Calculated properties

At the r2SCAN level, interstitial H in amorphous In-Al-Zn oxide (In:Al:Zn = 3:1:2) (charge +1, as a hydroxyl whose O is bonded to Zn at 2.01 Å, In at 2.24 Å, In at 2.26 Å, with the next O 1.78 Å from H) (remark: a learned potential made the glass; this method's wavenumbers just missed their lab check) shows a harmonic O-H stretch wavenumber of 3271 cm-1, a O-H bond length of 0.989 Å and a Bader charge of H of 0.62 e.

At the DLPNO-CCSD(T)/CBS//B3LYP-D4 plus ωB97M-V/SMD solvation level, Si-N bond breaking by F⁻(aq) in SiCN modeled as a SiF3-N(CH3)SiH3 cluster (3 further explicit waters, etchant at 1 mol/L, associative path) (remark: this method missed its lab check; the change with temperature is unreliable; ωB97M-V's Si-N barriers are far below those from measured etch rates) shows a log10 of the Eyring rate per bond in s⁻¹ (80 °C, 1 mol/L of etchant) of 5.5.

At the LDA on r2SCAN+rVV10 geometries level, a shorted FeCAP made of (001)-oriented Pca21 ZrO2 and Mo(110) electrodes (8 cation planes thick, bcc Mo strained to fit the film, abrupt single-domain model, polarization counted from cubic fluorite, with 1/2 O added for each outermost cation at its top interface, polarized away from the top interface) (remark: the same calculation in HSE06 missed its lab check) shows an electron barrier (interface that the polarization points away from) of 1.00 eV, an electron barrier (interface that the polarization points toward) of 1.19 eV, a hole barrier (interface that the polarization points away from) of 2.79 eV and a hole barrier (interface that the polarization points toward) of 2.61 eV.

At the r2SCAN-D4/SMD//B3LYP-D4 level, the aqueous-phase reaction of H3PO4 with the cyclic silicon nitride cluster SiF2NH(SiH2NH) that breaks the Si–N bond of SiF2-NH (3 further explicit waters, etchant at 1 mol/L, associative path) (remark: this method missed its lab check) shows a Gibbs energy of the reactant complex relative to the separated reactants (25 °C) of 22.5 kJ/mol, a Gibbs energy of the first intermediate relative to the separated reactants (adduct, 25 °C) of 15.3 kJ/mol, a Gibbs energy of the second transition state relative to the separated reactants (2 H transfers, 25 °C) of 14.3 kJ/mol, a Gibbs energy of the second intermediate relative to the separated reactants (adduct, 25 °C) of -66.4 kJ/mol, a Gibbs energy of the third transition state relative to the separated reactants (H transfer, 25 °C) of -52.6 kJ/mol and a Gibbs energy of the third intermediate relative to the separated reactants (adduct, 25 °C) of -47.8 kJ/mol.

According to PBEsol, diffusion of the Ge(Si)-V(Si) complex in β-SiC (path: the lowest for long-range travel, charge -1) (remark: a change of spin could lower the barrier; a rival form or path lies close; not checked against measurements) has a migration volume (positive if pressure raises the barrier) of -0.4 Å³, a slope of the migration barrier with tensile biaxial strain in the (001) plane (minimum over orientations) of -78 meV/%, a slope of the migration barrier with tensile biaxial strain in the (001) plane (maximum over orientations) of 147 meV/%, a slope of the migration barrier with tensile strain under uniaxial stress along [110] (minimum over orientations) of -41 meV/% and a slope of the migration barrier with tensile strain under uniaxial stress along [110] (maximum over orientations) of 130 meV/%.

At the LAK on r2SCAN geometries level, an O atom (bonded to 2 In and 2 Ga; 2.81 Å from the defect) at an O vacancy (charge 0; the missing O was bonded to 1 In and 2 Ga; nearest metals In at 1.4 Å, Ga at 1.8 Å, Ga at 2.3 Å, In at 3.5 Å and In at 3.5 Å) in amorphous oxide with a metal composition of In:Ga:Zn = 3:1:1 (remark: such values missed their lab check; a learned potential made the glass; it may ionize in a larger cell) shows a quadrupole coupling C_Q of ¹⁷O of 2.56 MHz.

According to r2SCAN, a nearest-neighbor H(i)–O(i) pair in ferroelectric orthorhombic HfO2 (charge -3, C1 symmetry, local vibrational mode: the highest of 4) has an isotope shift of the harmonic wavenumber (D in place of the defect's H) of -486.2 cm-1 and a harmonic H/D wavenumber ratio (D in place of the defect's H) of 1.402.

At the optB88-vdW on rev-vdW-DF2 geometries level, an ordered monolayer of the carboxylic acid C8H8O2 (R-COOH → RCOO* + H*, R = benzyl, H* on a surface anion) on bare anatase TiO2(101) (5.17 molecules per nm², 2 per cell) (remark: not checked against measurements) shows a reaction energy per molecule (from the uncoated surface and the gas, negative if favourable) of -1.69 eV.

According to RPBE, an O₂Si-back-bonded Si dangling bond near the SiO2/Si(110) interface (1.4 Å into the amorphous SiO2 from interface 1, total charge 0, reaction: Si• + NH3 → Si-NH2 + H) (remark: one path at one site in one model; the bonds that change differ from those named; the released atom ends up bonded, not free; only one step of a longer route, starting from an intermediate; not checked against measurements) has a reverse barrier of 0.44 eV.

At the LAK on r2SCAN geometries level, an O atom (bonded to 2 In and 2 Zn; 2.93 Å from the defect) at interstitial H (charge -1; as a hydroxyl; nearest metals Zn at 2.5 Å, Zn at 2.7 Å, In at 2.8 Å, In at 2.8 Å and In at 3.0 Å) in amorphous In-Zn oxide (In:Zn = 1:1) (remark: such values missed their lab check; a learned potential made the glass; it may ionize in a larger cell; metals trap two of the electrons, and in HSE06 such forms are almost never as stable as charge +1) shows a quadrupole coupling C_Q of ¹⁷O of -3.07 MHz.

At the r2SCAN level, an O atom (bonded to 2 Ga and 1 Zn at 1.82 to 1.92 Å) in amorphous Ga-Zn-O with Ga:Zn = 5:1 (defect-free, quenched sample 5) (remark: such values missed their lab check; a learned potential made the glass) shows a quadrupole coupling C_Q of ¹⁷O of 5.72 MHz and a field-gradient asymmetry η of 0.24.

According to TASK on r2SCAN+rVV10 geometries, a shorted capacitor of polar (Pca21) Hf0.5Zr0.5O2 (001) between O-ended RuO2(100) electrodes (8 cation planes thick, ordered alloy, rutile RuO2 strained to fit the film, abrupt single-domain model, polarization counted from cubic fluorite, with 1 O added for each outermost cation at its top interface) (remark: not checked against measurements; carriers spilled into the film in r2SCAN+rVV10, so barriers and fields reflect a pinned band edge, not the interface; sensitive to spin) has a difference between the polarities in the two interfaces' mean electron barrier (polarized up minus down) of 1.58 eV.

At the PBEsol level, an ordered alloy with Li on 1 of 16 Cu sites in Cu in Fm-3m (neutral Cu15Li cell of symmetry Im-3m) shows a mean lattice constant a (of the host's cell) of 3.565 Å.

At the RPBE//rev-vdW-DF2 level, the reaction Ni(acac)2(g) + 21/5 chd(g) → Ni(s) + 21/5 C6H6(g) + 3 C2H4(g) + 4 CO(g) + 26/5 H2(g) (acac: acetylacetonate, chd: 1,3-cyclohexadiene) (remark: this method missed its lab check, putting depositions too far uphill) shows an electronic reaction energy of 4.19 eV, a reaction free energy with each gas at 1 bar (200 °C) of -4.82 eV, a reaction free energy with each gas at 1 bar (300 °C) of -6.38 eV and a reaction free energy with each gas at 1 bar (400 °C) of -7.94 eV.

According to ωB97X-D3(BJ), the first-order saddle point on the gas-phase protolysis pathway from B(CH3)3 + N2H4 to B(CH3)2(NHNH2) + CH4 (singlet path) has a B-C distance (breaking bond) of 1.87 Å, a B-C Mayer bond order (breaking bond) of 0.68, a H-N distance (breaking bond) of 1.33 Å, a H-N Mayer bond order (breaking bond) of 0.36, a B-N distance (forming bond) of 1.60 Å and a B-N Mayer bond order (forming bond) of 0.85.

According to r2SCAN+rVV10 on r2SCAN geometries, one impact of a neutral 50 eV Ar atom on rearranged form of bare β-Si3N4(0001) (incident at 75° from the normal, on a line that passes 0.98 Å from N at the top and 1.38 Å from Si 0.6 Å below the top, slab at 0 K, at the moment of the greatest force on the projectile) (remark: not checked against measurements; one trajectory, not a mean) has a potential energy (relative to the slab at rest and the projectile far away) of 8.63 eV.

According to r2SCAN ΔSCF, a nearest-neighbor B(Be)–B(Be) pair in alpha-BeO (charge -2, atom: B with 2 O at 1.44 to 1.60 Å, 1 B at 1.53 Å and 1 Be at 2.09 Å, part of the defect) (remark: such values missed their lab check, which had only other elements) has a core-level B 1s binding-energy shift (relative to B on Be's site at charge +1) of -6.16 eV, an initial-state part of the B 1s shift (relative to B on Be's site at charge +1) of -4.91 eV and a final-state (screening) part of the B 1s shift (relative to B on Be's site at charge +1) of -1.25 eV.

At the transition-state theory on PBEsol level, a single Cu adatom on a coherently strained Co bilayer on a substrate of Rh(111) (remark: not checked against measurements; the adatom is metastable, as it's lower once it enters or rearranges the surface; the added element's arrangement is assumed) shows a rate per path of hopping in the easiest direction (25 °C) of 1e+11 s⁻¹.

According to LAK on r2SCAN geometries, an O atom (bonded to 3 In; 3.56 Å from the defect) at an O vacancy (charge +2; the missing O was bonded to 4 In; nearest metals In at 2.3 Å, In at 2.7 Å, In at 2.7 Å, In at 2.8 Å and In at 3.4 Å) in amorphous In-Zn-O with In:Zn = 5:1 (remark: such values missed their lab check; a learned potential made the glass) has a quadrupole coupling C_Q of ¹⁷O of 2.33 MHz.

According to ωB97M-V/SMD//B3LYP-D4, OH⁻ cleavage of the Si–H bond of SiH2(NH2)–H in water, a hydrogen-rich nitride or polysilazane cluster model (3 further explicit waters, etchant at 1 mol/L, associative path) (remark: this method missed its lab check; the change with temperature is unreliable) has a Gibbs energy barrier at 80 °C (largest rise from the reactants or any minimum reached first) of 54.4 kJ/mol and a log10 of the Eyring rate per bond in s⁻¹ (80 °C, 1 mol/L of etchant) of 4.8.

At the r2SCAN+rVV10//rev-vdW-DF2 level, conversion of the ring species cyclo[CCHCHCH(O)CHCH]* to cyclo[CCCHCH(O)CHCH]* with release of H* onto Ir(100) (remark: not checked against measurements) shows a reaction energy (each species adsorbed separately) of -0.04 eV.

At the LC-ωPBE-D3(BJ)/SMD//B3LYP-D4 level, the reaction of water with Ge(OH)3-OSiH3 (SiGe oxide cluster model) that breaks the Ge–O bond in aqueous solution (6 further explicit waters, in pure water, associative path) (remark: this method missed its lab check; in ωB97M-V/SMD it lies below a neighboring minimum, so is no barrier from that side) shows a Gibbs energy of the first transition state relative to the separated reactants (Ge-O forms, 25 °C) of 30.2 kJ/mol and a Gibbs energy of the second transition state relative to the separated reactants (H transfer, 25 °C) of 31.8 kJ/mol.

At the HSE06 level, an O vacancy near the interface of Hf0.5Zr0.5O2/SiO2 on Si(001) (0.6 Å into the amorphous SiO2 from interface 2, the first interface of SiO2 with Hf0.5Zr0.5O2, at a site bonded to 2 Si) (remark: one site in one model; one charge is only metastable; not converged with the cell's size; this method missed its lab check) shows a transition level above valence band of Si (+2/0) of -0.36 eV, a transition level below conduction band of Si (+2/0) of 1.48 eV, a transition level above valence band of amorphous SiO2 (+2/0) of 3.16 eV, a transition level below conduction band of amorphous SiO2 (+2/0) of 4.31 eV, a transition level above valence band of amorphous Hf0.5Zr0.5O2 (+2/0) of 2.75 eV and a transition level below conduction band of amorphous Hf0.5Zr0.5O2 (+2/0) of 2.56 eV.

At the transition-state theory on rev-vdW-DF2//r2SCAN+rVV10 level, the reaction CH3* + H* → CH4(g) (recombinative desorption) at two bonded surface atoms (Ga-CH3 and As-H) on +3.0% in-plane-strained GaAs(110) with no spectator adsorbates (1.44 nm² cell) (remark: r2SCAN+rVV10 missed its lab check on barriers; a higher saddle may lie on the way) shows a log10 of the rate constant of crossing the barrier in s⁻¹ (400 °C) of 2.1, a log10 of the rate constant of crossing the barrier in s⁻¹ (550 °C) of 4.1 and a log10 of the rate constant of crossing the barrier in s⁻¹ (700 °C) of 5.5.